Computed values

Within r²SCAN, KHg2F7 in Cmmm is found to have an electrons per atom (filled shells, K 3p) of 6.0, a band centre from the Fermi level (filled shells, K 3p) of -10.71 eV, an electrons per atom (filled shells, Hg 5d) of 9.6, a band centre from the Fermi level (filled shells, Hg 5d) of -4.82 eV, an electrons per atom (filled shells, F 2p) of 5.6 and a band centre from the Fermi level (filled shells, F 2p) of -2.47 eV. PtPd3Ca2Ge4 in P-4m2, tetragonal was studied in r²SCAN, where its electrons per atom (filled shells, Pd 4d) equals 9.3, its band centre from the Fermi level (filled shells, Pd 4d) equals -3.73 eV, its electrons per atom (filled shells, Pt 5d) equals 9.0, its band centre from the Fermi level (filled shells, Pt 5d) equals -3.87 eV, its electrons per atom (filled shells, Ge 4s) equals 1.5 and its band centre from the Fermi level (filled shells, Ge 4s) equals -8.89 eV. Ni5Sc6Ge in Cmmm, orthorhombic was studied in r²SCAN, where its electrons per atom (filled shells, Ge 4p) equals 3.4 and its band centre from the Fermi level (filled shells, Ge 4p) equals -2.97 eV. Within r²SCAN, CsCdGaF6 in Imma is found to have an electrons per atom (filled shells, Cs 5p) of 6.0, a band centre from the valence band top (filled shells, Cs 5p) of -5.05 eV, an electrons per atom (filled shells, Cd 4d) of 9.9, a band centre from the valence band top (filled shells, Cd 4d) of -4.85 eV, an electrons per atom (filled shells, Ga 4s) of 0.4 and a band centre from the valence band top (filled shells, Ga 4s) of -5.91 eV. yaroshevskite (V4Cu9O18Cl2) was studied in r2SCAN+U, where its electrons per atom (filled shells, Cl 3p) equals 5.7 and its band centre from the valence band top (filled shells, Cl 3p) equals -1.28 eV. Zn2AgMg in Pmmn, orthorhombic was studied in r²SCAN, where its electrons per atom (filled shells, Ag 4d) equals 9.9, its band centre from the Fermi level (filled shells, Ag 4d) equals -5.61 eV, its electrons per atom (filled shells, Zn 3d) equals 10 and its band centre from the Fermi level (filled shells, Zn 3d) equals -7.82 eV. Within r²SCAN, MgEuH4 in Cmc2_1, orthorhombic is found to have an electrons per atom (filled shells, Eu 5d) of 1.6, a band centre from the valence band top (filled shells, Eu 5d) of -4.70 eV, an electrons per atom (filled shells, Eu 4f) of 6.9, a band centre from the valence band top (filled shells, Eu 4f) of -0.32 eV, an electrons per atom (filled shells, H 1s) of 1.4 and a band centre from the valence band top (filled shells, H 1s) of -4.85 eV. Within r²SCAN, AuPt2La4 in I4_1/amd, tetragonal is found to have an electrons per atom (filled shells, Au 5d) of 9.5 and a band centre from the Fermi level (filled shells, Au 5d) of -5.11 eV. Rb3Ge2Br7 in P2_1/c, monoclinic was studied in r2SCAN+rVV10, where its electrons per atom (filled shells, Rb 4p) equals 6.0, its band centre from the valence band top (filled shells, Rb 4p) equals -9.87 eV, its electrons per atom (filled shells, Ge 4s) equals 1.9, its band centre from the valence band top (filled shells, Ge 4s) equals -6.02 eV, its electrons per atom (filled shells, Ge 4p) equals 1.7 and its electrons per atom (filled shells, Br 4p) equals 5.5. Within r²SCAN, PdPt8Cu2 in C2/m is found to have an electrons per atom (filled shells, Pd 4d) of 9.2, a band centre from the Fermi level (filled shells, Pd 4d) of -2.88 eV, an electrons per atom (filled shells, Pt 5d) of 9.0, a band centre from the Fermi level (filled shells, Pt 5d) of -3.33 eV, an electrons per atom (filled shells, Cu 3d) of 9.7 and a band centre from the Fermi level (filled shells, Cu 3d) of -2.28 eV. Bi2AgRb5 in R-3m, rhombohedral was studied in r2SCAN+rVV10, where its electrons per atom (filled shells, Rb 4p) equals 6.0, its band centre from the valence band top (filled shells, Rb 4p) equals -12.36 eV, its electrons per atom (filled shells, Ag 4d) equals 9.9, its band centre from the valence band top (filled shells, Ag 4d) equals -4.02 eV, its electrons per atom (filled shells, Bi 6s) equals 1.8 and its band centre from the valence band top (filled shells, Bi 6s) equals -9.43 eV. C10H8CdN2O2S2 in P21/c was studied in r2SCAN+rVV10, where its electrons per atom (filled shells, N 2p) equals 2.2, its band centre from the valence band top (filled shells, N 2p) equals -7.11 eV, its electrons per atom (filled shells, H 1s) equals 0.6, its band centre from the valence band top (filled shells, H 1s) equals -6.66 eV, its electrons per atom (filled shells, Cd 4d) equals 10 and its band centre from the valence band top (filled shells, Cd 4d) equals -7.60 eV.